## Hg2GeSiP4 (I-4, No. 82), neutral Hg vacancy defect, site 2c at 0 0.5 0.25, Hg-rich
r2SCAN results
formation energy before relaxation: 2.40 eV
ΔM_net: 0.0 Bohr magnetons

## W3O8 (Pbam, No. 55), neutral W vacancy defect, site 4g at 0.21 0.41 0, W-rich
r²SCAN+U results
formation energy before relaxation: 11.49 eV
ΔM_net: 0.6 Bohr magnetons